Simulation summary

Ge5SiN8 (I-4), -4.5% biaxial strain in the (100) plane
functional: PBEsol
V/N: 10.6 Å^3/atom

Mo3Ti3C2N4 (P-3m1)
functional: PBEsol
lowest optical phonon frequency at Γ (imaginary shown as negative): 81.26 1/cm

NiFe5 (R-3m), +1.6% biaxial strain in (11-20), no Poisson relaxation
functional: PBE
average nearest-neighbor distance: 2.394 Å
minimum first-shell distance around Ni: 2.402 Å
longest Ni–X distance (X = first-shell neighbor): 2.414 Å

Sr2HfZrO6 (P4/mmm)
functional: HSE06@PBE
calculated direct band gap: 5.686 eV

Co2AgSn (Fm-3m)
functional: PET-OMat-S (machine-learned potential)
remark: not the ground state; without LO-TO splitting
highest phonon wavenumber at q = 0 (without LO–TO splitting): 216 1/cm

defect chalcopyrite Ga2ZnSe4, -2% (001) biaxial strain
functional: PBEsol
me*: 0.13 mₑ

PbSi3C3Sn (P3m1), +1.6% (0001) biaxial strain
functional: rev-vdW-DF2
total energy per atom referenced to zero strain: 8.852 meV atom⁻¹
avg. in-plane stress (+ = tension): 5.708 GPa

InAs (P6_3/mmc)
functional: PBE+D3(BJ)
DOS near EF (about ±0.2 eV): 0.403 states/eV per atom
Fermi-surface average of vF: 7.880 10⁵ m/s

In2Sc5N7 (I4/mmm), under uniaxial strain of -0.75% in the [001] direction
functional: PET-OMat-S (machine-learned potential)
total energy per atom referenced to zero strain: 0.563 meV atom⁻¹
σ (uniaxial, tension positive): -1.957 GPa

Pb4SeS3 (Pm-3m)
functional: PET-OMat-S (machine-learned potential)
remark: without LO-TO splitting
highest phonon wavenumber at q = 0 (without LO–TO splitting): 98 1/cm

Mo2S3Te, nanosheet, ε_biax = -3% in plane
functional: Stillinger-Weber (force field)
total energy per atom referenced to zero strain: 21.43 meV atom⁻¹
average in-plane stress (tensile positive): -4.083 N/m

MnAuSrAs2 (I-4m2), [001]–[100] shear strain: +3.6%
functional: PBEsol
DOS near EF (about ±0.2 eV): 0.273 states/eV per atom
DOS spin polarization near EF: 47.94 %
highest spin moment of any atom: 3.673 μB
total energy per atom referenced to zero strain: 1.075 meV atom⁻¹
shear stress σs: 0.496 GPa